DFT results

formula  system  functional  remark  result
low-density amorphous InGaZnO4 (5.53 g/cm³)  H that isn't a hydroxyl's at an O vacancy holding one H (charge 0; with one electron trapped on metals)  DFT-r2SCAN  not checked against measurements; a learned potential made the glass; such forms are almost never the stable ones; some sites may ionize in a larger cell  isotropic ¹H hyperfine coupling (mean over the 3 sites where it's bonded to 1 In and 1 Zn) 93 MHz
amorphous phase of SiO2  one CO molecule, saddle point at a single cell's diffusion bottleneck, in an Si7O7 ring, centered 2.09 Å from the closest atom of the guest-free glass, closest contact d(C–O) = 2.57 Å  r2SCAN+rVV10  a learned potential made the glass  maximum guest harmonic frequency in the frozen-host approximation 2140 cm^-1; 2nd highest harmonic vibrational wavenumber of the guest in the rigid glass 270 cm^-1; 3rd highest harmonic frequency of the guest (host atoms fixed) 240 cm^-1; rigid-host harmonic frequency ω of guest mode 4 (in descending order of frequency) 180 cm^-1; rigid-host harmonic frequency ω of guest mode 5 (in descending order of frequency) 180 cm^-1